At the r²SCAN level, a Ga-on-In substitution (GaIn) (site 1 of 2) in SnIn3Sc12 [P4/mmm, tetragonal] (site fraction 1/6) (remark: doubtful: the average over energy may be far from the value at the Fermi level itself, and can even change the other way) shows a density of states N(E) averaged over approximately E_F ± 0.4 eV of 1.449 states/eV per atom. At the HSE06 level, a (001) slab of Ta3Li2N5 [C2/m, monoclinic] (9.6 Å thick film) shows a theoretical VBM–CBM gap of 0.0 eV. At the r²SCAN level, a (100) slab of SrHN [I4mm, tetragonal] (9.4 Å thick film) shows an E_surf of 0.9 J/m^2. At the r²SCAN level, Au6Sr3Ba [Amm2, orthorhombic] shows an average bond length from Sr to its 7 closest atoms of 3.349 Å. At the r²SCAN level, a (100) slab of Pt2FeTa [I4/mmm, tetragonal] (5.7 Å thick film) shows an E_vac − E_F of 4.9 eV. According to r2SCAN+D3(BJ), ZnLiRbO2 [C2/m, monoclinic] has a ΔH_f of -1.7 eV atom⁻¹. At the HSE06 level, neutral O at an interstitial site (O_{i}) in Ge4STe3 [Cm, monoclinic] (relative to the pure elements, supercell of 32 atoms) shows a formation enthalpy of -0.5 eV. According to HSE06, a Zr-on-La substitution (ZrLa) in BiLaNa2Te4 [P2/m, monoclinic] (site fraction 1/4) (remark: doubtful: it includes the strain energy of another functional's geometry) has a substitution energy E_sub of 2.4 eV. According to rVV10, Sn3S4Se2 [R3] has a lowest zone-center optical phonon frequency (negative if imaginary) of 61.84 cm⁻¹. According to PBEsol, a (11-20) slab of VInCsCl6 [P312, trigonal] (13.0 Å thick film) (remark: not the ground state) has an E_surf of 0.3 J/m^2. According to PET-MAD-S 1.6 (machine-learned potential), Tl2RbCs3Cl10 [Pmm2, orthorhombic] has a ΔH_f of -1.6 eV atom⁻¹. According to r²SCAN, MgTiTa [P4/nmm] has a lattice parameter a of 3.290 Å and a lattice constant c of 10.65 Å. According to PBEsol, a neutral vacant S site (VS) (8-fold site) in TlCu4S3 [P4/mmm, tetragonal] (cell size N_atoms = 32) has a density of states N(E) averaged over approximately E_F ± 0.4 eV of 0.576 states/eV per atom. According to PBEsol, the (100) surface of Cd5SSe4 [I-4m2] (4.3 Å film) has an E_surf of 0.3 J/m^2. At the GW (G₀W₀@r2SCAN) level, AlGa3Se4TeS [Pm] shows a theoretical VBM–CBM gap of 3.2 eV. At the r2SCAN+SOC level, a neutral Ca-on-Zn antisite in Ca2Rh3Zn [R-3m] (24-atom cell, from the pure elements) shows a formation enthalpy of 1.8 eV. At the HSE06 level, a Ni-on-Si substitution (NiSi) (site 5 of 5) in SiC [P3m1, trigonal] (site fraction 1/35) (remark: doubtful) shows a theoretical max. energy gap near E_F of 1.137 eV. Experiment gives undoped SiC (hexagonal, c = 1.5117 nm, P63mc) a band gap of 2.86 eV (300 K). At the HISS level, an O-on-Cl substitution (OCl) in K4HClBr2 [P2/m, monoclinic] (site fraction 1/4) (remark: doubtful: differences from other cells or methods may come from unequal k-meshes, smearings or other settings) shows a largest atomic spin magnetic moment of 0.968 μB. At the r2SCAN+rVV10 level, RaSr2F6 [I4/mmm] shows a ΔH_f of -4.2 eV atom⁻¹. According to vdW-DF3-opt1, AlIn2Sc3N6 [Pm, monoclinic] has a theoretical max. energy gap near E_F of 0.794 eV and a theoretical electronic gap between occupied and empty levels of 0.794 eV. According to r2SCAN+SOC, a neutral vacant Pb site (VPb) (next to 3 S and 3 Te) in CdPb4STe4 [P-1, triclinic] (relative to the pure elements, supercell of 30 atoms) (remark: doubtful: it includes the strain energy of another functional's geometry) has a formation enthalpy of 1.6 eV. According to r2SCAN+SOC, a (11-20) slab of SnPd [P63/mmc, hexagonal] (8.1 Å thick film) (remark: doubtful) has a density of states N(E) averaged over approximately E_F ± 0.2 eV of 0.516 states/eV per atom. At the PBEsol level, a (110) slab of AlRu4Ta3 [P4/mmm, tetragonal] (6.5 Å thick film) shows an E_surf of 2.6 J/m^2. According to r²SCAN, Ni3Pd2PtMnFe [Pm, monoclinic] has a ρ of 10.99 g cm⁻³, a ⟨d_NN⟩ of 2.579 Å, a lattice parameter a of 4.590 Å, a length of lattice vector b of 2.696 Å, a lattice constant c of 8.652 Å and an interaxial angle β in the conventional cell of 101.3 degrees.